| compound | system | method | remark | C 1s core-level binding energy (CLBE, from the surface's pre-adsorption vacuum level, aligned to one measured peak) [eV] |
|---|---|---|---|---|
| dried amorphous SiO2, with strained, exposed Si and 1.4 free OH per nm² | C atom (bonded to 3 H and C; one of 4 alike) of intact adsorbed Si(OEt)4, coverage 0.69 per nm² | PBEsol ΔSCF on r2SCAN+rVV10 geometries | its lab check passed, but had no case like this; one small patch, and a learned potential made the glass; the surface is metastable, as it has a lower form; at best metastable, as a reacted form is lower | 290.95 |